Calculations on an O vacancy with added 2 F near the interface of Al2O3 on GaN(0001) (Ga-face (0001) GaN/a-Al2O3 interface 1, 0.8 Å into the Al2O3) with HISS (remark: one site in one model; not checked against measurements) yield a binding energy (positive if bound) relative to 2 free F atoms (charge 0 before and after) of 10.79 eV and a binding energy (positive if bound) relative to 2 free F atoms (Fermi level at the CBM of GaN) of 10.79 eV.
With DD-PBE0 on HSE06 geometries, we obtain for As on Ga's site in zinc-blende GaAs in F-43m (charge +1, spin 1/2, about Td symmetry, nucleus: Ga with 4 As at 2.45 to 2.46 Å, 4.7 Å from the atom with the most spin, mean of 6 alike) a net spin on the atom (in its Voronoi cell) of 0.000 electrons.
With DFT-PBEsol, we obtain for PtBaP in P2_13 (cell and coordinates from the r²SCAN meta-GGA) a ballistic conductance per area (across the (001) plane) of 0.142 ×10¹⁵ S/m², a ballistic conductance per area (across the (110) plane) of 0.143 ×10¹⁵ S/m² and a ballistic conductance per area (across the (111) plane) of 0.144 ×10¹⁵ S/m².
With r2SCAN on r2SCAN+rVV10 geometries, we obtain for the reaction Si-N + HCl → Si-Cl + H-N of one molecule with one Si-N bond in non-crystalline SiCN hydrogenated to 39 at.% H (cell formula Si36N22C28H54) (attack at Si bearing 3 N and 1 C, one 1.77 Å bond chosen as representative, leaving N attached to 3 Si with its other bonds 118° and 122° from it) (remark: the same calculation in r2SCAN+rVV10 missed its lab check on reaction energies; the glass is a bond-switching model) a reaction energy (from the free gas and the empty glass, negative if favourable) of -0.52 eV.